Computed values

Al4MgS7 (space group Pmn21, #31) by r2SCAN meta-GGA -> ε(0) 8
BaLa2O7W (space group P21/c, #14) by r2SCAN meta-GGA -> atomic volume 15 Å³/atom